crystal, case, functional, remark, normal traction at 24% strain [GPa]
Σ5 (210)[001] symmetric tilt boundary in fcc Cu containing interstitial C, "GB coverage of one C atom per 0.14 nm², uniaxial strain along the GB normal at 0 K with no lateral strain, 30-site bicrystal supercell, shortest dimension 3.6 Å, 12 Å between GBs, zero strain at the solute-free bicrystal length, positive in tension", DFT-r2SCAN, not fully relaxed, 12.6